| Formula | Space group | System | Functional | Refractive index at 589 nm on HSE06's bands | Birefringence at 589 nm on HSE06's bands |
|---|---|---|---|---|---|
| CaO3 | No. 41 | wavelength: 589 | HSE06 hybrid DFT | 1.68 | 0.054 |